formula, space group, system, functional, atomic volume [Å^3/atom]
Ti₂PbSrO₆, No. 99, P4mm order with 67% unlike pairs, DFT-PBEsol, 12.1
HfSnS4, I-4m2, -, PET-OMAD-S (machine-learned potential), 25.3